First-principles data

Within PBE, ordered Hf<sub>0.75</sub>Zr<sub>0.25</sub> (space group Pmm2) (remark: doubtful: it includes the strain energy of another functional's geometry) is found to have a formation energy of 0.01 eV/atom. K<sub>2</sub>FCl (space group Pma2) was studied in PET-MAD-S 1.6 (machine-learned potential), where its formation energy equals -2.51 eV/atom. Within r²SCAN, the (10-10) surface of Cu2GaAlO4 (space group P-3m1) (10.1 Å film) is found to have an ionisation energy of 4.98 eV. BiSbSeTe<sub>2</sub> (space group C2/m) was studied in PBE+D3(BJ), where its mean spacing of neighbouring layers equals 9.836 Å. Within r²SCAN, a neutral O vacancy (site 1 of 3) in ZrTi3O8 (space group C222) (36-atom cell) (remark: doubtful) is found to have a total spin magnetic moment of the cell of 1.926 μ_B. Experiment gives SnS2 (P-3m1) an electron affinity of 4.16 eV (single crystal, 300 K, slight surface contamination, possible band bending, XPS and IPES). Within PBEsol+D3(BJ), an ultrathin sheet of 4H-SnS<sub>2</sub> (space group P6<sub>3</sub>mc) (N = 2 layers) is found to have an EA of 5.24 eV. Within PBE+D3(BJ), an ultrathin sheet of InYTe<sub>2</sub>Cl<sub>2</sub> (space group Pc) (1L) is found to have a cleaving energy of 0.21 J m-2. Within optB86b-vdW, a neutral Mo vacancy in WMoSe4 (space group P-6m2) (24-atom cell, from the pure elements) (remark: doubtful: it includes the strain energy of another functional's geometry) is found to have a ΔE<sub>f</sub> of 5.04 eV. A (100) slab of Ga<sub>3</sub>PSb<sub>2</sub> (space group Imm2) (4.2 Å thick layer) was studied in LDA (remark: doubtful: it includes the strain energy of another functional's geometry), where its surface energy σ equals 0.60 J m-2. Within HSE06, a (11-20) slab of O3-CoNaO<sub>2</sub> (10.1 Å thick layer) is found to have an EA of 2.36 eV. Within HSE06, ordered Hf<sub>0.5</sub>Ti<sub>0.5</sub>O<sub>2</sub> (space group I-4m2) is found to have a calculated minimum direct energy gap of 3.997 eV. A neutral V<sub>Sc</sub> center (site 2 of 2) in GaInSc<sub>4</sub>N<sub>6</sub> (space group C2/m) (periodic cell with 24 atoms) was studied in PBE, where its mean outward relaxation of the nearest neighbours around the defect equals 0.112 Å and its maximum host-atom displacement Δr<sub>max</sub> equals 0.143 Å.